* TaNiP (space group Pnma, no. 62): GGA-PBEsol electronic DOS in a window of about ±0.4 eV centered on the Fermi energy 0.345 states/eV per atom